First-principles data

As measured, Cs (Im-3m) has a density of 1.873 g/cm³ (bcc, 293.2 K) and a = 6.045 Å. PBE predicts that Cs (space group Im-3m, #229) has a ρ_calc of 1.893 g/cc, a mean nearest-neighbour (NN) spacing of 5.330 Å, a cell length a of 6.155 Å and an average nearest-neighbor distance at the 8-coordinate Cs site of 5.330 Å. As measured, CoFe (Pm-3m) has a density of 8.23 g/cm³ (wairauite, calculated from X-ray cell) and a = 2.856 Å (wairauite). PBEsol gives B2 CoFe (space group Pm-3m, #221) a ρ_calc of 8.682 g/cc, a mean nearest-neighbour (NN) spacing of 2.425 Å, a cell length a of 2.800 Å and an average nearest-neighbor distance at the 8-coordinate Fe site of 2.425 Å. PBE gives ordered Ge2.5Sn0.5N4 (space group I-4, #82) a ρ_calc of 5.726 g/cc, a mean nearest-neighbour (NN) spacing of 1.880 Å, a cell length a of 6.988 Å, a unit-cell parameter c of 7.053 Å and an average nearest-neighbor distance at the 4-coordinate Sn site of 2.017 Å. r2SCAN gives InAl2As2Bi (space group P3m1) a ρ_calc of 5.312 g/cc, a mean nearest-neighbour (NN) spacing of 2.569 Å, a cell length a of 4.238 Å, a unit-cell parameter c of 10.61 Å and an average nearest-neighbor distance at the 4-coordinate Bi site of 2.772 Å. As measured, Zn2SnO4 (Fd-3m) has a density of 6.393 g/cm³ (spinel, X-ray density) and a = 8.65 Å (H1_1 (spinel type), diffraction). PBEsol gives spinel Zn2SnO4 (space group Fd-3m) a ρ_calc of 6.474 g/cc, a mean nearest-neighbour (NN) spacing of 2.012 Å, a cell length a of 8.632 Å and an average nearest-neighbor distance at the 6-coordinate Zn site of 2.097 Å. PBE predicts that HfTaV2Si4 (space group Pmmm) has a ρ_calc of 7.969 g/cc, a mean nearest-neighbour (NN) spacing of 2.574 Å, a cell length a of 3.517 Å, a cell length b of 4.484 Å, a unit-cell parameter c of 7.580 Å and an average nearest-neighbor distance at the 12-coordinate V site of 2.790 Å. PBEsol gives K2OsBr6 (space group Fm-3m, #225) (ε_[001] = +2%, uniaxial) a ρ_calc of 4.641 g/cc, a mean nearest-neighbour (NN) spacing of 2.722 Å, a minimum first-shell distance around Br of 2.473 Å, a maximum distance from Br to its first-shell neighbors of 2.481 Å and a strain averaged over the two transverse directions of -0.670 %. PBE predicts that PtCoAl4 (space group I422, #97) has a ρ_calc of 6.554 g/cc, a mean nearest-neighbour (NN) spacing of 2.554 Å, a cell length a of 5.939 Å, a unit-cell parameter c of 5.200 Å and an average nearest-neighbor distance at the 10-coordinate Co site of 2.563 Å. When ZnS (P63mc) is measured, the density is 4.099 g/cm³ (6H) and a = 3.824 Å (6H). r2SCAN gives 6H-ZnS (space group P63mc, #186) (initial structure: P63mc, variant 1) a ρ_calc of 4.137 g/cc, a mean nearest-neighbour (NN) spacing of 2.333 Å, a cell length a of 3.809 Å, a unit-cell parameter c of 18.68 Å and a closest interatomic contact involving zinc of 2.332 Å. r2SCAN predicts that Zn4SeTe3 (space group P-4m2) has a ρ_calc of 5.557 g/cc, a mean nearest-neighbour (NN) spacing of 2.584 Å, a cell length a of 4.249 Å, a unit-cell parameter c of 11.97 Å and an average nearest-neighbor distance at the 4-coordinate Zn site of 2.600 Å. r2SCAN gives Ag2In (space group P63/mmc, #194) a ρ_calc of 9.571 g/cc, a mean nearest-neighbour (NN) spacing of 2.806 Å, a cell length a of 4.781 Å, a unit-cell parameter c of 5.795 Å and a mean radius of the first coordination shell around the silver site of 3.039 Å. PBEsol gives ordered PtSe0.5Te1.5 (space group Pm, #6) a ρ_calc of 10.19 g/cc and a mean nearest-neighbour (NN) spacing of 2.623 Å. PBE gives HfRuN2 (space group P-6m2, #187) a ρ_calc of 11.53 g/cc, a mean nearest-neighbour (NN) spacing of 2.228 Å, a cell length a of 3.130 Å, a unit-cell parameter c of 5.221 Å and an average nearest-neighbor distance at the 6-coordinate Ru site of 2.227 Å. PBEsol gives TaSi4C5 (space group P3m1, #156) a ρ_calc of 5.292 g/cc, a mean nearest-neighbour (NN) spacing of 1.912 Å, a cell length a of 3.126 Å, a unit-cell parameter c of 13.11 Å and an average nearest-neighbor distance at the 4-coordinate Ta site of 2.062 Å. PBEsol predicts that RuCuTi2 (space group P4/mmm, #123) has a ρ_calc of 7.697 g/cc, a mean nearest-neighbour (NN) spacing of 2.630 Å, a cell length a of 3.054 Å, a unit-cell parameter c of 6.021 Å and an average nearest-neighbor distance at the 14-coordinate Ti site of 2.807 Å. PBEsol predicts that RuNi3GeSi3 (space group R3, #146) has a ρ_calc of 7.619 g/cc, a mean nearest-neighbour (NN) spacing of 2.378 Å, a cell length a of 6.384 Å, a unit-cell parameter c of 8.039 Å and an average nearest-neighbor distance at the 13-coordinate Ni site of 2.603 Å. PBEsol gives CrFe2B3 (space group Amm2, #38) a ρ_calc of 6.823 g/cc, a mean nearest-neighbour (NN) spacing of 1.957 Å, a cell length a of 8.741 Å, a cell length b of 2.889 Å, a unit-cell parameter c of 7.560 Å and an average nearest-neighbor distance at the 7-coordinate Fe site of 2.139 Å. PBE gives Sn2CdTe3 (space group P-3m1, #164) a ρ_calc of 6.491 g/cc, a mean nearest-neighbour (NN) spacing of 3.130 Å, a cell length a of 4.477 Å, a unit-cell parameter c of 10.80 Å and an average nearest-neighbor distance at the 6-coordinate Cd site of 3.082 Å. Experimentally, Sb2O3 (phase not stated) has a density of 5.67 g/cm³ (printed as specific gravity). r2SCAN predicts that Sb2O3 (space group P-3m1, #164) has a ρ_calc of 6.907 g/cc, a mean nearest-neighbour (NN) spacing of 2.241 Å, a cell length a of 3.792 Å, a unit-cell parameter c of 5.627 Å and an average nearest-neighbor distance at the 4-coordinate Sb site of 2.271 Å. r2SCAN gives ordered Cd0.75Zn0.25Se (space group Pm, #6) a ρ_calc of 5.469 g/cc and a mean nearest-neighbour (NN) spacing of 2.557 Å. PBE predicts that B3Al2Sb5 (space group I-4m2) has a ρ_calc of 5.060 g/cc, a mean nearest-neighbour (NN) spacing of 2.409 Å, a cell length a of 3.966 Å, a unit-cell parameter c of 29.01 Å and an average nearest-neighbor distance at the 4-coordinate B site of 2.356 Å. PBEsol gives Hf2CN (space group R-3m, #166) a ρ_calc of 13.43 g/cc, a mean nearest-neighbour (NN) spacing of 2.274 Å, a cell length a of 3.223 Å and an average nearest-neighbor distance at the 6-coordinate Hf site of 2.279 Å. PBEsol predicts that ZrAg (space group R-3m) has a ρ_calc of 8.610 g/cc, a mean nearest-neighbour (NN) spacing of 2.964 Å, a cell length a of 2.964 Å, a unit-cell parameter c of 15.15 Å and a closest interatomic contact involving silver of 2.964 Å. PBEsol predicts that NbSiC2 (space group R3m) has a ρ_calc of 4.957 g/cc, a mean nearest-neighbour (NN) spacing of 1.954 Å, a cell length a of 3.185 Å, a unit-cell parameter c of 16.58 Å and an average nearest-neighbor distance at the 4-coordinate Nb site of 2.073 Å.